Computed values

According to r2SCAN+rVV10, anatase-type TiO$_2$ ((001) layer biaxially strained by -1%, I41/amd space group) (remark: not checked against measurements) has a ΔE$_{strain}$ relative to the unstrained structure of 6.4 meV per formula unit and an average in-plane normal stress (positive in tension) of -3.0 GPa.